Simulation summary

The etch step NF3(g) → 3 F (each on 1 Ga) + N (on 1 N), which frees N2, with the surface's Ga-N formed, and Ga-N and Ga-N parted (NF3 breaking its N-F bond) on clean GaN(10-10) surface (0.99 nm² cell) was studied in r2SCAN+rVV10, where its F-N distance at the transition state (a bond that the reaction breaks) equals 1.63 Å and its lower bound on the transition state's imaginary frequency equals 260 cm-1.